DFT results

At the r2SCAN+rVV10 level, WMoSe₄ (P-6m2, #187) shows a modulus of rigidity of 34.1 GPa, a Young's modulus of elasticity of 83.5 GPa, a negative ratio of transverse to axial strain of 0.22, a density ρ of 7.97 g/cm³, a B of 37.0 GPa and a Ranganathan–Ostoja-Starzewski anisotropy index of 4.9. According to r2SCAN meta-GGA, Ta2Ru5GaB2 (P4/mbm) has an avg. Bader vol. (Ta) of 12.8 Å³, an avg. Bader vol. (Ru) of 15.3 Å³, an avg. Bader vol. (Ga) of 11.2 Å³ and an avg. Bader vol. (B) of 7.1 Å³. At the r2SCAN meta-GGA level, YGaSn₂ (P4/mmm, #123) shows a ΔHf of -0.5 eV/atom. At the r2SCAN+rVV10 level, nickel diselenide (P-3m1, #164) shows an energy width ΔE of the hyperbolic window of 0.00 eV and an average imaginary part of the interband relative permittivity (800–2500 nm) of 35. According to r2SCAN+rVV10, CaPb₂Cl₆ (P4₂/mnm, #136) has an effective mass of conduction electrons within the a–b plane of 3.1 m0 and an electron effective mass along the c axis of 1.4 m0. At the r2SCAN meta-GGA level, Rb₂LiCuCl₆ (Fm-3m, #225) shows a theoretical direct band gap of 0.49 eV. According to r2SCAN meta-GGA, Zr₇Rh₃ (P6₃mc, #186) has an interband ε2 at 3 eV of 15 and an interband ε2 at 5 eV of 9.3. At the r2SCAN meta-GGA level, lanthanum gallate (I4/mcm, #140) shows a conduction-band density-of-states effective mass of 0.67 m0, an effective density of states in the conduction band at 300 K of 1.4e+19 per cm³, an energy difference between the first and second conduction bands of 0.24 eV, an effective mass of holes of 1.4 m0, a hole density-of-states effective mass of 1.4 m0 and an effective density of states in the valence band at 300 K of 4e+19 per cm³.